Computed values

When CrSi2 (Fddd) (+3% biaxial strain in the (001) plane) is calculated with AM05, the lowest optical phonon at the zone centre (negative if imaginary) is 169.1 cm⁻¹.

When Ta3RuCN3 (#6) is calculated with DFT (PBEsol), the lowest optical phonon at the zone centre (negative if imaginary) is 135.9 cm⁻¹.

When YTiRh2 (P4/mmm) is calculated with PET-OMat-S (machine-learned potential), the lowest optical phonon at the zone centre (negative if imaginary) is 94.08 cm⁻¹.

We ran DFT (PBEsol) on Y2InTaO7 (#40) and found that its lowest optical phonon at the zone centre (negative if imaginary) is 52.92 cm⁻¹, its mean electronic relative permittivity is 4.841 and its long-wavelength refractive index (mean over directions) is 2.200.

We ran r2SCAN meta-GGA on GeSi2 (#164) (external pressure of 2 GPa) and found that its lowest optical phonon at the zone centre (negative if imaginary) is 79.11 cm⁻¹, its mean lattice thermal conductivity at 300 K is 84.17 W/(m K), its lattice thermal conductivity across the c axis at 300 K is 91.09 W/(m K) and its mean lattice thermal conductivity at 300 K with a single isotope of each element is 97.70 W/(m K).

We ran r2SCAN meta-GGA on ordered CdS0.125Se0.875 (#156) and found that its lowest optical phonon at the zone centre (negative if imaginary) is 17.12 cm⁻¹, its mean lattice thermal conductivity at 300 K is 5.728 W/(m K), its lattice thermal conductivity across the c axis at 300 K is 5.852 W/(m K), its lattice thermal conductivity along the c axis at 300 K is 5.481 W/(m K) and its mean lattice thermal conductivity at 300 K with a single isotope of each element is 5.847 W/(m K).

When In4AlGaP2As4 (#8) (+0.75% equibiaxial strain in (001)) is calculated with PET-MAD-S 1.6+D3(BJ) (machine-learned potential), the lowest optical phonon at the zone centre (negative if imaginary) is 44.87 cm⁻¹.

When C40 TiSi2 (P6222) is calculated with DFT-LDA, the lowest optical phonon at the zone centre (negative if imaginary) is 147.5 cm⁻¹.